With DFT-r2SCAN, we obtain for the 11 O atoms (those within 4 Å of the defect) at interstitial H (charge -1; as H on metal; nearest metals Ga at 1.6 Å, Zn at 1.8 Å, Ga at 2.9 Å, In at 3.0 Å and Ga at 3.2 Å) in amorphous InGaZnO4 (remark: not checked against measurements; a learned potential made the glass; usually not the lowest form at this charge; without the cell's charged background, about 0.2 eV higher per unit of positive charge) a mean O 1s binding energy shift in the initial-state approximation, relative to the same atoms without the defect of -0.20 eV.